Formula	Space group	Case	Theory	Result
tetragonal Cd₅Se₂Te₃	I-4m2, no. 119	+1.2% [110]/[001] shear strain	CHGNet 0.3.0 (machine-learned potential)	strain energy per atom 0.050 meV/atom; shear stress 0.042 GPa
monoclinic ZrPtSe₄	P2/m, no. 10	+1.12% [001]/[010] shear strain	SevenNet-0+D3(BJ) (machine-learned potential)	strain energy per atom 0.121 meV/atom; shear stress 0.158 GPa
stannite-type Cu₂HgSiTe₄	-	-3.6% (001) biaxial strain, out-of-plane dimension fixed	MACE-MPA-0 (machine-learned potential)	strain energy per atom 25.85 meV/atom; mean in-plane stress σ∥ (positive = tensile) -4.326 GPa
monoclinic In₂O₃	C2/m, no. 12	-1% isotropic strain within the (100) plane	PET-OMAD-S+D3(BJ) (machine-learned potential)	strain energy per atom 2.039 meV/atom; mean in-plane stress σ∥ (positive = tensile) -2.562 GPa
monoclinic Ti₂ZrMoC₄	C2/m, no. 12	+1.5% isotropic strain within the (001) plane	PET-OMat-S (machine-learned potential)	strain energy per atom 7.986 meV/atom; mean in-plane stress σ∥ (positive = tensile) 7.672 GPa
hexagonal BN	-	+2.4% (0001) biaxial strain, out-of-plane dimension fixed	rVV10	strain energy per atom 32.20 meV/atom; mean in-plane stress σ∥ (positive = tensile) 22.39 GPa
monoclinic WMo₂S₆	Cm, no. 8	-0.75% uniaxial strain parallel to [010]	PBE+D3(BJ)	strain energy per atom 0.745 meV/atom; uniaxial stress (tension positive) -1.727 GPa
monoclinic CoNiCu	C2, no. 5	-4.5% isotropic strain within the (010) plane	EAM (force field)	strain energy per atom 47.37 meV/atom; mean in-plane stress σ∥ (positive = tensile) -15.04 GPa